Computed values

Within MS1, Hf₅Te₄ [I4/m] is found to have a density of states within about 0.2 eV of the Fermi level of 0.538 states/eV per atom.